Computed values

Formula; Case; Theory; Shortest distance from the molecule's N to the surface's W [Å]; Shortest distance from the molecule's Ta to the surface's W [Å]; Height of the precursor's Ta above the undisturbed layer's top heavy atom [Å]; Net Bader charge of the adsorbed molecule [e]
bare W(110); "(tert-butylimido)tris(dimethylamido)tantalum adsorbed on a full inhibitor layer of (dimethylamino)trimethylsilane (bound by SiMe3(NMe2) → SiC5H14N* + ½ H2; 2.0 per nm²), less one molecule per cell,, 1.48 nm² cell"; r²SCAN+rVV10; 2.06; 2.72; -2.2; -0.88